substitutional N on an O site with added H near the amorphous HfO2/amorphous InGa3Zn2O8 interface, d_int = 2.3 Å (in a-InGa3Zn2O8, from interface #1); r²SCAN (remark: one site in one model; a metastable level in HSE06; the glass itself may hold the carrier; the passivant doesn't stay bonded at the defect; includes a wider rearrangement of the stack; its depth differs with its charge; the same calculation in HSE06 missed its lab check); transition level above valence band of amorphous InGa3Zn2O8 (+5/+4) 1.44 eV; transition level above valence band of amorphous InGa3Zn2O8 (+4/+2) 1.11 eV